DFT results

r2SCAN + harmonic transition-state theory gives an O vacancy near the interface of SiO2 on Si(001) (model 3) (5.7 Å into the amorphous SiO2 from interface 1, total charge 0, reaction: Si-Si + a free H atom → Si• + H-Si, or a bridge of H) (remark: one path at one site in one model; only H's modes are counted; no tunnelling; not checked against measurements) a ratio of reverse rate constants for H and D, k$_r$(H)/k$_r$(D), at 125 °C of 4.3 and a ratio of reverse rate constants for H and D, k$_r$(H)/k$_r$(D), at 400 °C of 2.3.